Calculated properties

compound & symmetry & case & functional & remark & substitutional energy [eV] \\
\hline
Y12Ni6Sn & Im-3 & Pt substituting for Ni, 1 in 12 & HSE06 & doubtful: it includes the strain energy of another functional's geometry & -1.9 \\
La$_2$STe$_2$ & Cmc2$_1$ & tellurium-site selenium (10-fold site), 1-in-12 replacement & PBEsol & - & -0.6 \\
chalcopyrite ZnSiAs$_2$ & - & arsenic-site bismuth, 1-in-16 replacement & LDA & doubtful: it includes the strain energy of another functional's geometry & 1.4 \\
In$_3$GaPAs$_3$ & P1 & arsenic-site carbon (next to 4 In), 1-in-12 replacement & r²SCAN+rVV10 & - & 3.0 \\
epsilon-Co$_3$N & - & cobalt-site arsenic, 1-in-18 replacement & r²SCAN & doubtful & 0.9 \\
In$_2$Te$_5$ (indium telluride) & P1 & indium-site manganese (site 2 of 2), 1-in-8 replacement & LDA & doubtful: it includes the strain energy of another functional's geometry & 1.2 \\
Pt6Ge3Si & C2/m & Pd substituting for Pt (next to 3 Ge, 5 Pt and 2 Si), 1 in 18 & r²SCAN+SOC & doubtful: it includes the strain energy of another functional's geometry & -0.1 \\
SrRh4P3 & P4/mmm & Se substituting for P (4-fold site), 1 in 12 & PBEsol & - & 0.8 \\
CoNi$_5$Ge$_2$ (cobalt nickel germanide) & Pbam & germanium-site zinc, 1-in-8 replacement & MACE-MPA-0 (machine-learned potential) & - & 0.6 \\
Sr-Ca-La-Ir compound Sr$_2$CaLaIr & P4/mmm & iridium-site gold, 1-in-6 replacement & vdW-DF-C09 & doubtful: it includes the strain energy of another functional's geometry & -0.3 \\
Hf$_2$Ti$_2$GeSi$_7$ & C2 & germanium-site arsenic, 1-in-4 replacement & PBEsol & - & -0.4 \\
Nb-Rh-Pt-Cu compound NbRhPtCu & I$\bar{4}$m2 & rhodium-site iron, 1-in-8 replacement & r²SCAN & - & 1.3 \\
BaMgAu2Ga & I-4m2 & In substituting for Au, 1 in 10 & r²SCAN+SOC & doubtful: it includes the strain energy of another functional's geometry & 0.7 \\
Sc-Au-Zn-In compound ScAuZnIn & F$\bar{4}$3m & zinc-site mercury, 1-in-8 replacement & PET-MAD-S 1.6 (machine-learned potential) & - & 0.2 \\
Y$_2$CI$_2$ & R$\bar{3}$m & carbon-site silicon, 1-in-7 replacement & r²SCAN+rVV10 & - & -0.1 \\
Sc$_6$Sn$_2$Si (scandium tin silicide) & P31m & scandium-site yttrium (12-fold site), 1-in-18 replacement & PET-OMat-S (machine-learned potential) & - & 0.3 \\
MgY2Te4 & I41/amd & P substituting for Te, 1 in 16 & PET-OMat-S (machine-learned potential) & - & 1.2 \\
Sc-Pd-Ga compound Sc$_4$PdGa$_3$ & Pmm2 & scandium-site niobium (next to 7 Ga), 1-in-16 replacement & r²SCAN+SOC & doubtful: it includes the strain energy of another functional's geometry & 1.0 \\
AgTlGeF$_6$ & F$\bar{4}$3m & germanium-site boron, 1-in-4 replacement & PBEsol & - & 3.3 \\
Nb$_4$FeP (niobium iron phosphide) & P4/mcc & niobium-site zirconium, 1-in-16 replacement & PBEsol & - & -0.1 \\
BeGePAs & Cc & phosphorus-site antimony, 1-in-8 replacement & rev-vdW-DF2 & doubtful: it includes the strain energy of another functional's geometry & 1.1 \\
LaYSbTe & R3m & antimony-site bismuth, 1-in-7 replacement & LDA & doubtful: it includes the strain energy of another functional's geometry & 0.5 \\
MgLa$_2$Cu$_4$Si$_3$ (magnesium lanthanum copper silicide) & P$\bar{4}$m2 & magnesium-site mercury, 1-in-4 replacement & LDA & doubtful: it includes the strain energy of another functional's geometry & 0.0 \\
MgRh$_2$PtB (magnesium rhodium platinum boride) & P4/mmm & boron-site phosphorus, 1-in-8 replacement & PBEsol & - & 0.6 \\
PdSe$_2$ (palladium selenide) & Pa$\bar{3}$ & palladium-site lutetium, 1-in-8 replacement & r²SCAN+D3(BJ)-ATM+SOC & doubtful: it includes the strain energy of another functional's geometry & -2.7 \\
Ir-Au-Zn compound Ir$_2$AuZn$_3$ & P4/mmm & zinc-site indium (next to 4 Au, 4 Ir and 6 Zn), 1-in-12 replacement & HSE06 & - & 0.3 \\
Al$_7$P$_3$AsSb$_3$ & R3m & phosphorus-site nitrogen (site 2 of 3), 1-in-9 replacement & PET-OMat-S (machine-learned potential) & - & 0.7 \\
Sr$_2$SnO$_4$ (strontium tin oxide) & P4$_2$/ncm & strontium-site cadmium, 1-in-8 replacement & r²SCAN & - & 4.3 \\
Ga$_7$AlN$_5$As$_3$ & P1 & nitrogen-site phosphorus (site 3 of 5), 1-in-10 replacement & r²SCAN & - & 0.1 \\
L21 Co$_2$FeAl & - & iron-site tin, 1-in-8 replacement & r²SCAN & - & 1.5 \\
Sc$_2$VAlO$_6$ (scandium vanadium aluminum oxide) & R3 & vanadium-site manganese, 1-in-4 replacement & r²SCAN & - & 1.7 \\
LiAgGa$_2$S$_4$ (lithium silver gallium sulfide) & I$\bar{4}$ & silver-site lead, 1-in-4 replacement & SevenNet-l3i5+D3(BJ) (machine-learned potential) & - & 0.6 \\